Simulation summary

CeB6 in Pm-3m, uniaxial [111] strain of +0.5%; PBEsol+D3(BJ) (remark: doubtful); density of states N(E) averaged over approximately EF ± 0.2 eV 0.689 states/eV per atom; electron spin polarization in an energy window around EF 58.85 %